We ran PBEsol on 3C-CSi in F-43m (uniaxial [110] strain of -2%) and found that its harmonic mean of the directional hole effective masses is 0.502 m_0, its E_strain is 6.558 meV per atom and its uniaxial normal stress (compression negative) is -9.579 GPa. Experiment gives unstrained CSi (3C, F-43m) a hole mass of 0.45 m_e.
We ran PW91 on Al3AsSb2 in I-4m2 (lattice fixed to that of Al3PSb2) and found that its computed VBM–CBM gap is 1.03 eV.
When MoGeSi in Fdd2 is calculated with LDA, the computed VBM–CBM gap is 0.00 eV.
We ran PBEsol on Ti2PtAl in P4/mmm (remark: without LO-TO splitting) and found that its highest optical phonon frequency at Γ is 316 1/cm.
We ran GLLB-SC on cristobalite-type BPO4 in I-4 (+2% biaxial strain in the (100) plane) and found that its electron band mass is 0.60 m_0.
When CdPbSe2 in R-3m is calculated with PET-OMAD-S (machine-learned potential), the ΔE_f is -0.50 eV/atom.
We ran HSE06@PBE on beta-Ga2O3 in C2/m and found that its computed smallest direct gap is 4.013 eV. In experiments on it, the smallest direct gap is 4.9 eV (β, ARPES).
When α-GeTe ((0001) biaxial strain, ε = +2%) is calculated with rSCAN, the computed VBM–CBM gap is 0.72 eV. When unstrained GeTe (R3m) is measured, the optical gap is 0.8 eV (crystalline, approximate absorption edge, probably Burstein-shifted above the true gap).